Computed values

crystal; space group; case; functional; remark; result
W8Al3C; P422, tetragonal; -; MS2; -; calculated band gap 0.00 eV
ScPb2TaO6; Amm2, orthorhombic; -; PET-OMAD-S (machine-learned potential); -; lowest optical phonon at the zone centre (negative if imaginary) 40.76 cm⁻¹
CuIn2AsTe2; I-4m2, tetragonal; -; LDA; -; volume 28.4 Å³/atom
beta-tellurium(VI) oxide; -; uniaxial [0001] strain of +3%; PBEsol; without LO-TO splitting; highest zone-center phonon frequency 779 cm-1
Ta5MoN6; P-62m, hexagonal; -; PET-OMat-S (machine-learned potential); -; volume 10.8 Å³/atom
Ca4N2ClI; R-3m, rhombohedral; -; PBEsol; -; elastic Debye temperature 398.5 K
Ga2TaBiO8; Cmmm, orthorhombic; -; PBEsol; -; lowest optical phonon at the zone centre (negative if imaginary) 38.02 cm⁻¹
MnZn2CoSe4; P-42m; +0.75% uniaxial strain along [001]; PBEsol; doubtful; volume 21.3 Å³/atom